DFT results

With PET-OMat-S (machine-learned potential), we obtain for a substitutional Zr impurity at the Nb site (Zr_Nb) in WNbS3Se (No. 156) (sublattice concentration 1/4) (remark: doubtful: it includes the strain energy of another functional's geometry) a substitution energy of -0.57 eV.